crystal; case; theory; remark; result
Σ9 (221)[1-10] symmetric tilt grain boundary in bcc Mo; -; RPBE; not checked against measurements; work of separation 3.72 J/m²
amorphous phase of In-Ga-Zn-O with 1:2:1 cation stoichiometry; "Ga atom (bonded to 4 O; 3.95 Å from the defect) at an O vacancy holding one H (charge -1; as H on metal; the missing O was bonded to 3 Ga; nearest metals In at 1.6 Å, Zn at 1.7 Å, In at 2.6 Å, Ga at 2.7 Å and Zn at 3.9 Å)"; LAK on r2SCAN geometries; "such values missed their lab check; a learned potential made the glass; metals trap two of the electrons, and in HSE06 such forms are almost never as stable as charge +1"; quadrupole coupling C_Q of ⁷¹Ga -8.5 MHz
process MoO(NH2)Cl4(a) → MoO(HCl)(NH)Cl3(a) on a β-Mo2N(001) slab terminated by Mo/N; -; optB88-vdW//rev-vdW-DF2; this method puts whole depositions too far uphill; reaction energy (each species adsorbed separately) 1.05 eV
a single Cu adatom on bare TiN(111), ending in Ti; unreacted with the surface; r2SCAN+rVV10; "this method missed its lab check; the slab's magnetism may be an artefact"; binding energy against the free atom (positive if bound) 3.82 eV